Simulation summary

| formula | symmetry | functional | result |
|---|---|---|---|
| rhombohedral Ga4 Ir1 Ru2 Sr1 | #166 | r2SCAN meta-GGA | CIELAB lightness L* 73; CIELAB a* -2; CIE 1976 b* coordinate 2; CIE 1976 a,b chroma 3 |
| TiAs2Te6 | C2/m | r²SCAN+rVV10 | titanium electric field gradient (Vzz) 1.53 ×10²¹ V/m²; electric field gradient asymmetry η at the titanium nucleus 0.90; magnitude of the Ti quadrupole coupling constant 9.15 MHz; frequency of the uppermost Ti NQR line 1.79 MHz; arsenic electric field gradient (Vzz) -4.99 ×10²¹ V/m²; electric field gradient asymmetry η at the arsenic nucleus 0.24 |
| C14H14Cu2I2N4 | P-1 | r²SCAN+rVV10 | ⟨q_Bader⟩(Cu) 0.62 e; ⟨q_Bader⟩(C) 0.29 e; ⟨q_Bader⟩(N) -1.30 e; ⟨q_Bader⟩(H) 0.08 e; ⟨q_Bader⟩(I) -0.58 e |
| monoclinic C₄H₁₀Cl₄NbS₂ | #4 | HSE06 hybrid DFT | computed min. direct gap 1.84 eV |